DFT results

TlPrTe2 (space group R-3m, rhombohedral), V(Te)^{0}; r²SCAN+rVV10 (remark: 4f moments left out); change of the net moment by a vacancy 0.00 μB